- 4H-silicon carbide (space group P6_3mc, no. 186), C_Si–F_i center, on the hexagonal site of Si, net spin 0 μB at charge +1 and 1 μB at charge 0: HISS (remark: one charge is never the lowest (negative U); such values missed their lab check) emission linewidth at 0 K for electron capture by the +1 charge state 0.57 eV, emission FWHM at 0 K for hole capture in charge state 0 0.48 eV